Calculated properties

gaseous MgI(OH) (name: hydroxoiodomagnesium) was studied in ωB97M-V without VV10//ωB97X-D3(BJ), where its dipole moment equals 1.64 D. Within PBE0-D3(BJ), gaseous PdCl2(PMe3)2 is found to have a dipole moment of 0.03 D, a highest occupied molecular orbital (HOMO) energy of -6.44 eV, a calculated HOMO/LUMO gap, ΔEH-L of 5.02 eV, a zero-point vibrational energy (ZPVE) of 610.1 kJ mol⁻¹, a standard molar entropy S°_m(298 K) of 584 J/(mol K) and a wavenumber of the strongest IR-active mode in the harmonic approximation of 966 cm-1. gaseous P(SH)2 (name: bis(sulfanyl)phosphorus) was studied in ωB97M-V without VV10//ωB97X-D3(BJ), where its dipole moment equals 0.93 D. Within scalar-relativistic r2SCAN, a free pair of neutral beryllium and technetium atoms (lowest-lying state found, taken as positive with the positive pole at Tc) is found to have a dipole moment at a separation of 0.8 Å of 3.33 D, a dipole moment at a separation of 0.9 Å of 3.21 D, a dipole moment at a separation of 1 Å of 3.05 D, a dipole moment at a separation of 1.1 Å of 0.41 D, a dipole moment at a separation of 1.2 Å of 1.35 D and a dipole moment at a separation of 1.3 Å of 1.84 D. Within ωB97M-V without VV10//ωB97X-D3(BJ), gaseous AsFCl (name: chlorofluoroarsenic) is found to have a dipole moment of 2.01 D. gaseous C8H22Cl2Ge3N2 (SMILES [CH3][Ge]([CH3])([CH3])[N]1CC[N]([Ge]([CH3])([CH3])[CH3])[Ge]1([Cl])[Cl]) (from the crystal with space group Pbcn, 4 formula units per primitive cell, hypothetical packing copied from the Si analogue) was studied in rev-vdW-DF2, where its dipole moment equals 2.87 D, its mean distance between bonded germanium and chlorine atoms equals 2.180 angstrom, its mean distance between bonded germanium and nitrogen atoms equals 1.849 angstrom and its mean distance between bonded germanium and carbon atoms equals 1.957 angstrom. Within PBE0-D3(BJ), gaseous Hf(MeCp)H3 is found to have a dipole moment of 2.35 D, a highest occupied molecular orbital (HOMO) energy of -7.52 eV, a calculated HOMO/LUMO gap, ΔEH-L of 6.09 eV, a zero-point vibrational energy (ZPVE) of 340.5 kJ mol⁻¹, a standard molar entropy S°_m(298 K) of 384 J/(mol K) and a wavenumber of the strongest IR-active mode in the harmonic approximation of 1664 cm-1. gaseous SiF(OMe)3 was studied in PBE0-D3(BJ), where its dipole moment equals 0.15 D, its highest occupied molecular orbital (HOMO) energy equals -8.54 eV, its calculated HOMO/LUMO gap, ΔEH-L equals 8.40 eV, its zero-point vibrational energy (ZPVE) equals 346.8 kJ mol⁻¹, its standard molar entropy S°_m(298 K) equals 437 J/(mol K) and its wavenumber of the strongest IR-active mode in the harmonic approximation equals 1158 cm-1. Within scalar-relativistic r2SCAN, a free pair of neutral sodium and yttrium atoms (lowest-lying state found, taken as positive with the positive pole at Y) is found to have a dipole moment at a separation of 3 Å of -0.54 D. gaseous SnF3 (name: tin trifluoride) was studied in ωB97M-V without VV10//ωB97X-D3(BJ), where its dipole moment equals 3.17 D. gaseous Ir(cyclo[C(CH2CH2)CHCHCHCH])(chd) (chd: 1,3-cyclohexadiene) was studied in ωB97X-D3(BJ), where its dipole moment equals 1.18 D. Within ωB97M-V without VV10//ωB97X-D3(BJ), gaseous HfF(OH)2 (name: fluorodihydroxohafnium) is found to have a dipole moment of 2.79 D.